At the HISS level, P on the O site (P_O) in baddeleyite-type HfO2 (at the O site with 3 Hf neighbors (average distance 2.08 Å), spin moment 1 μB in the +2 charge state and 0 μB in the +1 charge state, with the +1 charge state in a metastable structure) (remark: it has rearranged away from the named sites; one charge is never the lowest (negative U); the host also self-traps holes; such barriers missed their lab check, and real ones can be far lower) shows a hole capture barrier from Marcus theory (initial charge state +1) of 1.12 eV.
At the ωB97X-D3(BJ) level, gaseous Ru(CO)4(NH3) (name: amminetetracarbonylruthenium) shows a shortest distance from the central ruthenium atom to a ligand carbon atom of 1.876 angstrom, a maximum Ru–C distance (central atom to ligand) of 1.944 angstrom, a Ru–N interatomic distance of 2.213 angstrom, a min ∠C-Ru-C of 91 °, a maximum C-Ru-C angle of 120 ° and a smallest carbon–ruthenium–nitrogen angle of 89 °.
According to rev-vdW-DF2//r2SCAN+rVV10, the reaction SiHCl3(g) → SiCl3* + H* (dissociative adsorption; SiCl3 goes to the C atom and H to the Si atom) at an atom of a step's edge and a top atom bonded to it (bare Si and bare C) on stepped 4H-SiC(000-1) surface with bilayer steps, H-terminated except at the reaction site (lateral cell area of 2.62 nm²) (remark: r2SCAN+rVV10 missed its lab check on barriers) has a transition-state energy relative to the adsorbed state of 0.22 eV, a transition-state energy relative to the separated reactants of -0.25 eV, a reverse reaction barrier of 2.80 eV and an overall energy barrier (largest rise from any state to a later one) of 0.22 eV.
At the rev-vdW-DF2 level, Ta(NH)F5 on N-terminated ε-TaN(10-11) (remark: some starts fell apart, so it may be short-lived) shows a shortest bond from adsorbate Ta to surface Ta of 3.18 angstrom, a shortest F–Ta bond length between adsorbate and surface of 2.08 angstrom, a shortest N–Ta bond length between adsorbate and surface of 2.16 angstrom, a maximum Ta–F bond distance in the adsorbate of 2.31 angstrom, a Ta–N bond length in the adsorbate of 2.02 angstrom and a N–H bond length in the adsorbate of 1.03 angstrom.
At the r2SCAN level, (100) cleavage of WSi2 in I4/mmm (C11b structure, cleaved between layers 1.61 Å apart, both surfaces terminated by W and Si) (remark: not checked against measurements) shows a relaxed cleavage energy (sum over both faces, 1×1 cell) of 5.77 J/m^2, a rigid decohesion energy (sum over both surfaces, no relaxation) of 6.10 J/m^2, a critical cleavage stress σc for rigid separation of 44.9 GPa, an opening δ at σ_max of 0.6 angstrom and an unrelaxed cleavage energy per broken bond of 0.79 eV.
According to ωB97M-V//ωB97X-D3(BJ), gaseous CoCl2(OH) (name: dichloro(hydroxo)cobalt) has a Co(3d) character of the hole left by vertical ionisation of 91 %, a Co(4s) character of the hole left by vertical ionisation of 6 % and a hole-orbital RMS radius (vertical ionisation) of 0.8 angstrom.
At the ωB97M-V//ωB97X-D3(BJ) level, the gas-phase dissociation (SiMe2OMe)2O⁺ (rearranged) → CH3Si(O)(CH3)OCH3 + SiMe2(OMe)⁺ (parent molecule: 1,3-dimethoxytetramethyldisiloxane) (remark: not checked against measurements) shows a 0 K dissociation energy of 3.41 eV.
At the r2SCAN level, a Ga atom (bonded to 4 O; 3.00 Å from the defect) at interstitial H (charge +1; as a hydroxyl; nearest metals Zn at 2.4 Å, In at 2.4 Å, Zn at 2.5 Å, Zn at 2.7 Å and Zn at 2.7 Å) in In-Ga-Zn oxide (amorphous, 1:3:2 metal atomic ratio) (remark: not checked against measurements; a learned potential made the glass; without the cell's charged background, about 0.2 eV higher per unit of positive charge; with the core hole its sign may differ) shows an initial-state Ga 1s core-level shift (CLS) from the mean Ga binding energy in the defect-free film of -0.16 eV and an initial-state Ga 1s core-level shift (CLS) from the same atom's binding energy in the pristine structure of 0.08 eV.